Computed values

Calculations on chlorine diffusion along the (10-12)[1-210] symmetric tilt grain boundary in hexagonal close-packed ruthenium with r²SCAN (remark: this method missed its lab check) yield a segregation energy referenced to the solute's lowest-energy site in bulk Ru (negative values favor segregation) of -1.04 eV.